PET-MAD-S 1.6 (machine-learned potential) gives SSe2Sr3 in P-3m1 a Hill-averaged shear modulus GH of 31.56 GPa, an E_VRH of 77.43 GPa, a second-order elastic constant C11 of 87.19 GPa, a second-order elastic constant C12 of 24.05 GPa, a second-order elastic constant C13 of 30.69 GPa and a second-order elastic constant C33 of 79.59 GPa.
r2SCAN meta-GGA gives B2 TiCo in Pm-3m (+4.5% shear strain between [001] and [110]) a lowest zone-centre optic mode frequency (negative when imaginary) of 230.7 cm^-1.
PET-OMat-S (machine-learned potential) gives Mg3AuAl3Si2 in P-62m a lowest zone-centre optic mode frequency (negative when imaginary) of 118.5 cm^-1.
r2SCAN+rVV10 gives Hg2MgS4Zn in R3m an E_f of -0.8 eV per atom.